Simulation summary

Task: estimate the PBEsol result for CoRh [Pmma, no. 51].
Answer: calculated density 11.14 g/cm3 and density of states at the Fermi level 1.34 per eV per atom

Task: estimate the r2SCAN+rVV10 result for Tl₂EuF₈ [I4/mmm, no. 139].
Answer: calculated density 7.16 g/cm3, atomization energy per atom 3.97 eV per atom and density of states at the Fermi level 0.57 per eV per atom

Task: estimate the r2SCAN result for CeNi₄Zn [P-6m2, no. 187].
Answer: calculated density 8.72 g/cm3, atomization energy per atom 4.31 eV per atom and density of states at the Fermi level 0.931 per eV per atom

Task: estimate the r2SCAN+rVV10 result for Li₂MnF₅ [C2/c, no. 15].
Answer: calculated density 3.31 g/cm3, energy above the lowest-energy combination of other phases 2 meV per atom and atomization energy per atom 4.45 eV per atom

Task: estimate the r2SCAN+U result for Fe₃VO₆ [Pna2₁, no. 33].
Answer: calculated density 4.89 g/cm3 and energy above the lowest-energy combination of other phases 30 meV per atom

Task: estimate the r2SCAN+U result for MnAs₂O₅ [P1, no. 1].
Answer: calculated density 3.83 g/cm3 and energy above the lowest-energy combination of other phases 24 meV per atom

Task: estimate the r2SCAN+D4 result for Bi₄Al₃I₁₃ [Pm, no. 6].
Answer: calculated density 4.73 g/cm3

Q: What does PBE give for LiMnTe2 [I-42d]?
A: The calculated density is 4.33 g/cm3, the atomization energy per atom is 2.94 eV per atom and the density of states at the Fermi level is 0.41 per eV per atom.

Q: What does r2SCAN give for Ba(OH)2·H2O [Cm]?
A: The calculated density is 3.39 g/cm3, the energy above the lowest-energy combination of other phases is 72 meV per atom and the atomization energy per atom is 4.03 eV per atom.
In experiments on Ba(OH)2(H2O) (phase not stated), the density is 3.743 g/cm³ (298 K).

Task: estimate the r2SCAN+rVV10 result for BaAlSn [P-6m2].
Answer: calculated density 4.88 g/cm3, atomization energy per atom 3.73 eV per atom and density of states at the Fermi level 0.525 per eV per atom

Q: What does r2SCAN give for K₂PtBr₅ [P4/m, no. 83]?
A: The calculated density is 4.05 g/cm3, the energy above the lowest-energy combination of other phases is 38 meV per atom and the atomization energy per atom is 2.94 eV per atom.

Task: estimate the r2SCAN result for NaCo₂Se₂ [I4/mmm, no. 139].
Answer: calculated density 5.21 g/cm3, atomization energy per atom 3.62 eV per atom and density of states at the Fermi level 0.41 per eV per atom

Task: estimate the rev-vdW-DF2 result for tin monosulfide (SnS) [P4/nmm, no. 129].
Answer: calculated density 4.95 g/cm3
Experiment gives SnS (herzenbergite, Pnma) a density of 5.2 g/cm³ (from X-ray cell).

Q: What does r2SCAN give for Na2HgTe [Fm-3m]?
A: The calculated density is 5.65 g/cm3 and the atomization energy per atom is 2.00 eV per atom.

Task: estimate the r2SCAN result for Cu₂BeBr₄ [I-42m, no. 121].
Answer: calculated density 4.54 g/cm3, energy above the lowest-energy combination of other phases 28 meV per atom and atomization energy per atom 3.10 eV per atom

Q: What does PBE give for SiB₂O₅ [I-4, no. 82]?
A: The calculated density is 1.06 g/cm3, the energy above the lowest-energy combination of other phases is 23 meV per atom and the atomization energy per atom is 6.59 eV per atom.

Task: estimate the PBE result for Ti₃Ru₃SiP₂ [P-62m, no. 189].
Answer: calculated density 7.06 g/cm3, energy above the lowest-energy combination of other phases 5 meV per atom, atomization energy per atom 6.29 eV per atom and density of states at the Fermi level 0.69 per eV per atom

Q: What does PBE give for Li₅Mn₂Ir₇Ga₆ [P-4m2, no. 115]?
A: The calculated density is 11.58 g/cm3, the energy above the lowest-energy combination of other phases is 6 meV per atom, the atomization energy per atom is 4.55 eV per atom and the density of states at the Fermi level is 0.43 per eV per atom.

Task: estimate the r2SCAN+U result for vanadium oxydifluoride (VOF₂) [P4/nmm, no. 129].
Answer: calculated density 3.15 g/cm3
Experimentally, VOF2 (phase not stated) has a density of 3.396 g/cm³ (293 K, pycnometry).

Q: What does r2SCAN give for K2NaFeF6 [Fm-3m]?
A: The calculated density is 3.16 g/cm3, the energy above the lowest-energy combination of other phases is -35 meV per atom and the atomization energy per atom is 4.23 eV per atom.

Task: estimate the PBE result for rock-salt cadmium telluride [Fm-3m, no. 225].
Answer: calculated density 6.94 g/cm3, energy above the lowest-energy combination of other phases 180 meV per atom, atomization energy per atom 1.86 eV per atom and density of states at the Fermi level 0.557 per eV per atom
Experiment gives CdTe (F-43m) a density of 5.85 g/cm³ (300 K) and a cohesive energy of 99 kcal/mol.

Q: What does PBE give for CeCo₂Be₂ [I4/mmm, no. 139]?
A: The calculated density is 6.96 g/cm3, the atomization energy per atom is 4.57 eV per atom and the density of states at the Fermi level is 0.52 per eV per atom.

Task: estimate the r2SCAN+D4 result for Hg₅Al₂Cl₈ [P-1, no. 2].
Answer: calculated density 5.41 g/cm3

Q: What does r2SCAN+rVV10 give for PtI2 [R-3]?
A: The calculated density is 6.69 g/cm3 and the atomization energy per atom is 3.09 eV per atom.
Experiment gives PtI2 (P21/c) a density of 7.65 g/cm³. Experiment gives PtI2 (phase not stated) a cohesive energy of 2.87 eV per atom (heats of formation).

Task: estimate the r2SCAN+rVV10 result for K₃ReO₄ [I-42m, no. 121].
Answer: calculated density 4.25 g/cm3, energy above the lowest-energy combination of other phases 15 meV per atom and atomization energy per atom 4.63 eV per atom

Q: What does r2SCAN give for CaMg₃VO₅ [R3m, no. 160]?
A: The calculated density is 3.97 g/cm3, the energy above the lowest-energy combination of other phases is 57 meV per atom and the atomization energy per atom is 5.43 eV per atom.

Task: estimate the PBE result for MgRhGa₂ [Fm-3m, no. 225].
Answer: calculated density 7.15 g/cm3, energy above the lowest-energy combination of other phases 137 meV per atom, atomization energy per atom 3.45 eV per atom and density of states at the Fermi level 0.31 per eV per atom

Q: What does PBE give for MgZrCl₆ [P-31m, no. 162]?
A: The calculated density is 2.44 g/cm3 and the atomization energy per atom is 3.84 eV per atom.

Q: What does r2SCAN+rVV10 give for Cs₂MnFeCl₆ [Amm2, no. 38]?
A: The calculated density is 3.74 g/cm3, the energy above the lowest-energy combination of other phases is 2 meV per atom and the atomization energy per atom is 3.65 eV per atom.

Task: estimate the r2SCAN+rVV10 result for Rb₂GeTeO₆ [P-31c, no. 163].
Answer: calculated density 5.12 g/cm3 and atomization energy per atom 4.20 eV per atom

Task: estimate the r2SCAN result for HfAl2 [P6/mmm].
Answer: calculated density 7.39 g/cm3, atomization energy per atom 4.90 eV per atom and density of states at the Fermi level 0.39 per eV per atom
Measurements on HfAl2 (P63/mmc) find a density of 7.532 g/cm³ (X-ray).

Q: What does r2SCAN give for Pd₄SbTe₇ [P3m1, no. 156]?
A: The calculated density is 7.99 g/cm3, the energy above the lowest-energy combination of other phases is 11 meV per atom, the atomization energy per atom is 3.23 eV per atom and the density of states at the Fermi level is 0.31 per eV per atom.